Calculated properties

Calculations on ZnAuRuV (space group F-43m, no. 216) with MACE-MPA-0 (machine-learned potential) (remark: doubtful: the cell is unstable against strain in DFT) yield a second-order elastic constant C11 of 156.1 GPa, a second-order elastic constant C12 of 175.1 GPa and a second-order elastic constant C44 of 29.88 GPa.

Calculations on MoCu2Br6 (space group R-3, no. 148) (+2.4% biaxial strain in the (0001) plane, other dimensions held) with HSE06+D3(BJ) yield a magnetic moment per atom of 0.22 Bohr magnetons per atom.

With PET-OMat-S (machine-learned potential), we obtain for MoZrN (space group P31m, no. 157) a G_VRH of 103.5 GPa, a Hill Young's modulus EH of 267.9 GPa, a second-order elastic constant C11 of 359.7 GPa, a second-order elastic constant C12 of 125.3 GPa, a second-order elastic constant C13 of 161.2 GPa and a second-order elastic constant C33 of 338.6 GPa.

Calculations on WC-type TaC (space group P-6m2) (+2.25% shear strain between [11-20] and [1-100]) with DFT (LDA) yield an electronic DOS in a window of about ±0.2 eV centered on the Fermi energy of 0.789 states/eV per atom, an average vF of 3.836 10⁵ m/s, a strain energy Es of 3.146 meV per atom and a σ_shear of 3.969 GPa.

With Stillinger-Weber (force field), we obtain for Zn3CdS4 (space group Amm2, no. 38) (-0.8% biaxial strain in the (001) plane) a V/N of 20.9 Å^3/atom.

With DFT (LDA), we obtain for Au4MnHf (space group P4/mmm, no. 123) an electronic DOS in a window of about ±0.2 eV centered on the Fermi energy of 0.428 states/eV per atom, a spin polarization P close to the Fermi level of 18.49 % and a maximum local spin moment of 3.769 μB.

With DFT-PBEsol, we obtain for GaAl2PSb2 (space group P3m1) (+1.2% biaxial strain in the (0001) plane) (remark: without LO-TO splitting) a highest-frequency Γ mode without LO–TO splitting of 415 cm⁻¹.

With AK13, we obtain for SnCa2GeSe4 (space group P2/m, no. 10) (-1.5% biaxial strain in the (001) plane) an orientationally averaged electronic relative permittivity εr,∞ of 8.330 and a mean long-wavelength refractive index of 2.886.

Calculations on TaAgCl6 (space group R-3, no. 148) with DFT-PBEsol yield a second-order elastic constant C33 of 39.95 GPa, a second-order elastic constant C44 of 9.72 GPa, a Hill-averaged Poisson ratio of 0.270, a longitudinal wave velocity of the polycrystalline aggregate of 2.637 km/s, an aggregate shear-wave velocity VS of 1.480 km/s and a θD from elastic constants of 169.7 K.

With RPA@r²SCAN, we obtain for Li2CsF3 (space group I4/mmm, no. 139) a ΔEf of -3.00 eV per atom.

With DFT-PBEsol, we obtain for AlGaAg2Se4 (space group I-4, no. 82) a bulk modulus B of 61 GPa.

Calculations on HfSn2S2Se4 (space group P3m1) with rVV10 yield a second-order elastic constant C13 of 15.58 GPa, a second-order elastic constant C33 of 36.16 GPa, a second-order elastic constant C44 of 9.44 GPa and a Hill-averaged Poisson ratio of 0.265.

Calculations on SnHf2Te3H6 (space group Cm, no. 8) with vdW-DF-C09 yield a V/N of 14.7 Å^3/atom.

Calculations on La3N2S (space group C2/m, no. 12) with vdW-DF3-opt1 yield an electronic DOS in a window of about ±0.4 eV centered on the Fermi energy of 0.242 states/eV per atom.

Calculations on GaPtGe (space group F-43m, no. 216) with DFT (LDA) yield a bulk modulus B of 142 GPa.

Calculations on KCs2OCl (space group P4/mmm, no. 123) with MN12-SX (remark: doubtful: the run may have ended in a false, metastable or unconverged electronic or spin state) yield a calculated Eg^dir of 0.809 eV.